Formula & Space group & System & observed & Functional & Remark & Result \\
\hline
hexagonal Mg$_{3}$BN$_{3}$ & #194 & - & density 2.39 g/cm³ (hexagonal, Mg3BN3(I), low-pressure phase) & r2SCAN+rVV10 & - & crystal density 2.43 g cm⁻³; ΔE vs. competing phases 19 meV/atom; crystal binding energy relative to isolated atoms 4.81 eV atom⁻¹ \\
Mg2Ni3Pt & R-3m & - & - & DFT (r2SCAN) & - & cell volume per atom 13.8 Å³/atom \\
trigonal W$_{4}$Ba$_{5}$O$_{15}$ & #164 & - & - & DFT (r2SCAN) & the magnetic order is undecided & maximum on-site magnetic moment 0.06 μ_B; magnetisation μ$_{0M}$ 0.01 T; absolute value of the spin polarization at E$_{F}$ 0.00 %; energy of the lowest non-ferromagnetic order relative to the ferromagnetic state 0.0 meV per magnetic atom \\
trigonal Ta$_{6}$InC$_{3}$Se$_{6}$ & #162 & - & - & DFT (r2SCAN) & - & E$_{f}$ -0.82 eV atom⁻¹ \\
hexagonal Co$_{3}$Ta(10-10) surface & #194 & - & - & DFT (r2SCAN) & - & E$_{surf}$ 2.75 J/m² \\
Cs20Li2Cu8GeNb8MoTe40 & C2 & - & - & DFT (r2SCAN) & - & bulk modulus B 13 GPa \\
tetragonal ordered Mg$_{0.5}$Zn$_{0.5}$Te & #115 & - & - & HSEsol & - & cell volume per atom 30.5 Å³/atom \\
trigonal AuMgTe$_{2}$(11-22) surface & #164 & - & - & r2SCAN+rVV10 & perhaps lowered by a distortion & E$_{surf}$ 0.27 J/m² \\
orthorhombic NbCuF$_{8}$ & #65 & - & - & r2SCAN+rVV10 & - & maximum on-site magnetic moment 1.08 μ_B; magnetisation μ$_{0M}$ 0.19 T \\
Ti2NbAu2 & I4/mmm & - & - & optB86b-vdW & with spin-orbit coupling & ΔE vs. competing phases 48 meV/atom \\
rhombohedral Ga$_{3}$Ni$_{4}$Si & #146 & - & - & DFT (r2SCAN) & - & bulk modulus B 174 GPa \\
triclinic MoSnO$_{4}$F$_{2}$ & #2 & - & - & HSEsol & - & E$_{f}$ -2.08 eV atom⁻¹ \\
monoclinic AlCaGeN$_{3}$ & #9 & - & - & hybrid DFT (HSE06) & - & calculated energy band gap 3.90 eV \\
TiTa2W5In & P4/nmm & - & - & DFT (r2SCAN) & - & net spin moment 0.00 Bohr magnetons per atom \\
monoclinic Zn$_{3}$Be$_{12}$Cu$_{8}$Zr$_{2}$Sc$_{4}$(110) surface & #12 & - & - & DFT (r2SCAN) & - & E$_{surf}$ 1.99 J/m² \\
cubic Ta$_{4}$Ir$_{4}$LaSr$_{3}$Ba$_{4}$O$_{24}$(210) surface & #215 & - & - & DFT (r2SCAN) & - & E$_{surf}$ 1.13 J/m² \\
orthorhombic Sn$_{3}$Co(100) surface & #64 & - & - & the study of adsorption in BEEF-vdW (on RPBE's structures) & - & standard deviation of the hydrogen adsorption energy over the BEEF-vdW ensemble 0.07 eV; standard deviation of the sulfur adsorption energy over the BEEF-vdW ensemble 0.22 eV; σ$_{BEEF}$-vdW(ΔE$_{ads}$(H) − ΔE$_{ads}$(S)) 0.21 eV \\
orthorhombic CF$_{2}$(101) surface & #62 & - & - & r2SCAN+rVV10 & - & VBM depth below vacuum 8.01 eV \\
layered perovskite MoSr$_{2}$O$_{4}$ & - & - & - & DFT (r2SCAN) & - & G-modulus 76 GPa; Young's modulus (Y) 193 GPa \\
monoclinic Ga$_{2}$Se$_{5}$ & #5 & - & - & r2SCAN+rVV10 & - & crystal density 5.03 g cm⁻³; ΔE vs. competing phases 29 meV/atom; crystal binding energy relative to isolated atoms 3.26 eV atom⁻¹ \\
trigonal BiSr$_{4}$LiTe$_{3}$ & #164 & neutral tellurium vacancy defect, Te-rich & - & r2SCAN+rVV10 & - & defect formation energy 4.67 eV \\
Hf3In2B4 & P-3m1 & - & - & DFT (r2SCAN) & - & crystal density 10.57 g cm⁻³; ΔE vs. competing phases 74 meV/atom; crystal binding energy relative to isolated atoms 6.14 eV atom⁻¹; density of states at the Fermi level 0.43 per eV per atom \\
Cs2CaF4 & I4/mmm & - & - & hybrid DFT (HSE06) & - & calculated energy band gap 8.30 eV \\
inverse spinel In$_{2}$MgO$_{4}$ & #74 & start: r²SCAN & - & G0W0 from r2SCAN & - & smallest direct energy gap from single-shot GW with r²SCAN orbitals and eigenvalues 3.52 eV; offset of the smallest direct gap above the band gap in G0W0 starting from r2SCAN 0.00 eV \\